Computed values

With PBEsol, we obtain for hexagonal Ti4N2PAs in P-6m2 an elastic constant C44 of 180.5 GPa, a Poisson's ratio (Hill average) of 0.243, a longitudinal speed of sound in a polycrystal of 8.188 km/s, a transverse speed of sound in a polycrystal of 4.769 km/s and an elastic Debye temperature of 684.8 K.